[r2SCAN] BaRhCu (P-6m2): absorption cross section per unit volume of a small sphere in water from 400 to 700 nm = 15 μm²/μm³, absorption cross section per unit volume of a small sphere in water from 700 to 1350 nm = 5.4 μm²/μm³
[r2SCAN] Ag3BO3 (R32): absorption cross section per unit volume of a small sphere in water from 400 to 700 nm = 10 μm²/μm³, absorption cross section per unit volume of a small sphere in water from 700 to 1350 nm = 4.7 μm²/μm³
[r2SCAN] BaPd₂Ga₃ (Cmcm): absorption cross section per unit volume of a small sphere in water from 400 to 700 nm = 20 μm²/μm³, absorption cross section per unit volume of a small sphere in water from 700 to 1350 nm = 6.0 μm²/μm³
[r2SCAN] Sr2Pt4Zn3Sn (P-4m2): absorption cross section per unit volume of a small sphere in water from 400 to 700 nm = 25 μm²/μm³, absorption cross section per unit volume of a small sphere in water from 700 to 1350 nm = 4.4 μm²/μm³
[r2SCAN] TaAgAu2 (P4/mmm): absorption cross section per unit volume of a small sphere in water from 400 to 700 nm = 23 μm²/μm³, absorption cross section per unit volume of a small sphere in water from 700 to 1350 nm = 4.3 μm²/μm³
[r2SCAN] Ni₈As₂P (C2/m): absorption cross section per unit volume of a small sphere in water from 400 to 700 nm = 18 μm²/μm³, absorption cross section per unit volume of a small sphere in water from 700 to 1350 nm = 4.8 μm²/μm³
[r2SCAN] Pd₆B (Fddd): absorption cross section per unit volume of a small sphere in water from 400 to 700 nm = 19 μm²/μm³, absorption cross section per unit volume of a small sphere in water from 700 to 1350 nm = 4.7 μm²/μm³
[r2SCAN+rVV10] PaHIBr (R3m): absorption cross section per unit volume of a small sphere in water from 400 to 700 nm = 3.4 μm²/μm³, absorption cross section per unit volume of a small sphere in water from 700 to 1350 nm = 12 μm²/μm³